We ran DFT-r2SCAN on a (123) slab of Sc5Ni4Si6 in Immm (without spin polarization) and found that its specific surface energy is 1.7 J/m2.

When a (111) slab of Rh16Pt7Ge in Cm is calculated with DFT-r2SCAN, the specific surface energy is 2.3 J/m2.

When a (111) slab of Sr5Ti2N6 in C2/c is calculated with DFT-r2SCAN, the specific surface energy is 1.0 J/m2.

We ran DFT-r2SCAN on a (0001) slab of RbScO2 in P63/mmc (remark: may be polar) and found that its specific surface energy is 2.4 J/m2.